Within r²SCAN, an orthorhombic Ca3Au(0 0 1) slab (space group #62) (terminated by Au over Ca) is found to have a Δz of surface Au (positive away from the slab center) of -1.10 Å. Within r²SCAN, an orthorhombic CoGaAl2(0 1 0) slab (space group #63) (terminated by Ga over 2 Al) is found to have a Δz of surface Ga (positive away from the slab center) of -0.20 Å. Within r²SCAN, a monoclinic Mg2Pd4Ga3(0 1 0) slab (space group #12) (terminated by Mg2Pd4Ga3 over Mg2Pd4Ga3) is found to have a Δz of surface Mg (positive away from the slab center) of 0.15 Å. Within r²SCAN, a trigonal Sc3AsP2(10-12) slab (space group #164) (terminated by Sc3AsP2 over Sc3AsP2) is found to have a Δz of surface Sc (positive away from the slab center) of -0.10 Å, a Δz of surface P (positive away from the slab center) of 0.04 Å and a Δz of surface As (positive away from the slab center) of 0.14 Å. Within r2SCAN+rVV10, the (010) surface of Ba2GeSe2S2 (space group P21/m) (ending in Se over Ba2GeS2) is found to have a Δz of surface Se (positive away from the slab center) of -0.11 Å. The (210) surface of Ca2BN2F (space group Pnma) (ending in N over F) was studied in r²SCAN, where its Δz of surface N (positive away from the slab center) equals -0.17 Å. Within r2SCAN+rVV10, a monoclinic Ti2Te3(1 0 -1) slab (space group #11) (terminated by Te over Te and TiTe) is found to have a Δz of surface Te (positive away from the slab center) of -0.01 Å. a NiAs-type NbS(10-10) slab (space group #194) (terminated by S over 2 Nb) was studied in r²SCAN, where its Δz of surface S (positive away from the slab center) equals 0.04 Å. a cubic Nb6InSb(2 1 1) slab (space group #200) (terminated by 2 Nb over Nb2InSb) was studied in r²SCAN, where its Δz of surface Nb (positive away from the slab center) equals -0.32 Å. a rhombohedral La6SbO12(21-34) slab (space group #148) (terminated by 2 O over La6SbO8) was studied in r²SCAN, where its Δz of surface O (positive away from the slab center) equals -0.16 Å. Within r²SCAN, the (101) surface of Ho6Co2Al (space group Immm) (ending in half a plane of Al over Co) is found to have a Δz of surface Al (positive away from the slab center) of -0.36 Å. a tetragonal Ba2SrRuO6(1 0 1) slab (space group #87) (terminated by a half layer of Sr over O) was studied in r²SCAN, where its Δz of surface Sr (positive away from the slab center) equals -0.07 Å. The (100) surface of CaAlSiO4F (space group C2/c) (ending in O over O and CaAlSiF) was studied in r²SCAN, where its Δz of surface O (positive away from the slab center) equals -0.14 Å. a hexagonal Tb5Si3B(10-10) slab (space group #193) (terminated by Si over Tb) was studied in r²SCAN, where its Δz of surface Si (positive away from the slab center) equals -0.15 Å. a monoclinic SrMg9Ga3(0 0 1) slab (space group #12) (terminated by a half layer of MgGa over 2 Mg) was studied in r²SCAN, where its Δz of surface Mg (positive away from the slab center) equals 0.14 Å and its Δz of surface Ga (positive away from the slab center) equals -0.29 Å. an orthorhombic CuInS2(0 1 0) slab (space group #33) (terminated by S over CuIn) was studied in r²SCAN, where its Δz of surface S (positive away from the slab center) equals -0.09 Å.